SevenNet-0 (machine-learned potential) gives Ge2STe in Cm (+1% biaxial strain in the (001) plane) a strain energy of 0.792 meV per atom and an average in-plane normal stress (+ tensile, − compressive) of 0.464 GPa.
rigid-ion Morse (force field) predicts that TiGeSi2O8 in Immm (-2% biaxial strain in the (100) plane) has a strain energy of 11.13 meV per atom and an average in-plane normal stress (+ tensile, − compressive) of -10.23 GPa.
LDA predicts that In4TeSeS2 in R3m (+3.38% shear strain between [1-100] and [0001]) has a strain energy of 1.054 meV per atom and a shear stress of 0.332 GPa.
non-SCC DFTB (tight binding) gives SiO2 in Cc (-4.5% uniaxial strain along [100]) (remark: doubtful) a strain energy of 4.489 meV per atom and an applied uniaxial stress (σ > 0 for tension) of -2.502 GPa.
PET-MAD-S 1.6 (machine-learned potential) gives Ba2CaAs2 in Cmc2_1 (+3.6% biaxial strain in the (001) plane, other dimensions held) a strain energy of 22.49 meV per atom and an average in-plane normal stress (+ tensile, − compressive) of 2.524 GPa.
HSE06 predicts that rutile TiO2 in P4_2/mnm (+1.5% uniaxial strain along [001], other dimensions held) (remark: doubtful: it includes the strain energy of another functional's geometry) has a strain energy of 3.519 meV per atom.
PET-OMAD-S (machine-learned potential) gives CuIn4 in I4/mmm (-3% uniaxial strain along [100]) a strain energy of 1.997 meV per atom and an applied uniaxial stress (σ > 0 for tension) of -1.143 GPa.
PET-OMat-S (machine-learned potential) predicts that ordered AlP0.4As0.6 in R3m (-0.5% biaxial strain in the (0001) plane) has a strain energy of 0.607 meV per atom and an average in-plane normal stress (+ tensile, − compressive) of -0.848 GPa.
PET-MAD-S 1.6 (machine-learned potential) gives Au3CuSn4 in P2/m (-0.8% biaxial strain in the (010) plane) a strain energy of 1.017 meV per atom and an average in-plane normal stress (+ tensile, − compressive) of -0.905 GPa.
r²SCAN predicts that BaSrTi2O6 in P4mm (+1.6% biaxial strain in the (001) plane, other dimensions held) has a strain energy of 8.114 meV per atom and an average in-plane normal stress (+ tensile, − compressive) of 6.265 GPa.
PBE predicts that a freestanding sheet of ZrSnSSe3 (+2.4% uniaxial strain along a shortest lattice vector) has a strain energy of 3.710 meV per atom and a σ2D (uniaxial, tensile positive) of 0.969 N/m.
LDA gives KHF2 in I4/mcm (-2.4% biaxial strain in the (110) plane) a strain energy of 4.441 meV per atom and an average in-plane normal stress (+ tensile, − compressive) of -2.005 GPa.
MACE-MPA-0 (machine-learned potential) predicts that Sn3Pb3Si2 in P3m1 (+2% uniaxial strain along [1-100]) has a strain energy of 1.578 meV per atom and an applied uniaxial stress (σ > 0 for tension) of 0.755 GPa.
CHGNet 0.3.0 (machine-learned potential) gives TaNb3Co8 in R3m (+3% biaxial strain in the (0001) plane, other dimensions held) a strain energy of 32.76 meV per atom and an average in-plane normal stress (+ tensile, − compressive) of 12.25 GPa.
MACE-MPA-0 (machine-learned potential) gives FeCoPdNi in Pmmm (-3% uniaxial strain along [100]) a strain energy of 4.899 meV per atom and an applied uniaxial stress (σ > 0 for tension) of -3.816 GPa.
PET-OMat-S (machine-learned potential) gives Nb2VN3 in C2/m (+1% biaxial strain in the (001) plane) a strain energy of 3.452 meV per atom and an average in-plane normal stress (+ tensile, − compressive) of 5.347 GPa.